DFT results

DFT (r2SCAN) gives the (001) surface plane of CrNi$_{4}$ (space group I4/m) (film 5.2 angstroms in thickness) a workfunction of 4.64 eV.

MS-PBEl predicts that a Cl$_{N}$ center in Y$_{2}$NO (space group R$\bar{3}$m) (on 1 of 7 sublattice sites) has a density of states within about 0.4 eV of the Fermi energy of 0.256 states/eV per atom.

DFT (LDA) gives a Ti$_{Cu}$ center in theta-Al$_{2}$Cu (Ti doping level: 25%) a density of states within about 0.4 eV of the Fermi energy of 0.435 states/eV per atom.

HISS gives Zr$_{3}$InC (space group C2/m) a density of states within about 0.4 eV of the Fermi energy of 0.332 states/eV per atom.

DFT (r2SCAN) gives the (010) surface of NiAgCu2Al6 (space group Cm) (6.2 Å film) a surface formation energy of 1.23 J/m^2.

SevenNet-l3i5 (machine-learned potential) predicts that Sc6MnGa5 (space group Immm) has a heat of formation of -0.52 eV per atom.

PET-OMAD-S (machine-learned potential) predicts that Ti$_{3}$VN$_{2}$ (space group Imma) has a Γ-point frequency of the computational cell's topmost phonon branch of 669.3 1/cm and a ΔE$_{mix}$ vs. P42/mnm Ti$_{2}$N and P42/mnm V$_{2}$N of 9.175 meV per atom.

hybrid DFT (HSE06) gives Ga substituting for Ge in Y2Rh3Ge (space group R-3m) (1 in 4) a ΔE$_{sub}$ of 0.24 eV.

hybrid DFT (HSE06) predicts that Ti$_{5}$C$_{3}$Si$_{2}$ (space group C2/m) has a density of states within about 0.4 eV of the Fermi energy of 0.274 states/eV per atom.

DFT (r2SCAN) predicts that a neutral Ga$_{Al}$ center (10-fold site) in Ca$_{2}$Ga$_{2}$Al$_{5}$ (space group P4/mmm) (36-site supercell) has a density of states within about 0.4 eV of the Fermi energy of 0.304 states/eV per atom.

r2SCAN+SOC predicts that a neutral Hf vacancy (15-fold site) in Hf2RuSi2 (space group C2/m) (30-atom cell) has a density of states within about 0.4 eV of the Fermi energy of 0.465 states/eV per atom.

MACE-MPA-0 (machine-learned potential) gives Ti4In5AgAl6 (space group Fmmm) a heat of formation of -0.16 eV per atom.